Calculated properties

CuHg2AlTe4 (copper mercury aluminum telluride) (Pmn21, no. 31) by DFT-PBEsol → computed E_LUMO − E_HOMO 0.124 eV
Ba2SrNBi (P2/m, no. 10), Ge_Bi defect, 1/6 substitution by DFT (LDA) (remark: doubtful: it includes the strain energy of another functional's geometry) → substitution energy 1.69 eV